Mg2GeSiN4 (space group Pmn21) by r2SCANh => net magnetic moment μ 0.00 μB/atom
tetragonal AgCuZnSnSe4 (space group I-4, No. 82) by the study of doping limits (r2SCAN+rVV10, against HSE06's band edges) => n-type Fermi-level pinning position below the conduction band edge 0.138 eV, p-type Fermi level limit above Ev 0.13 eV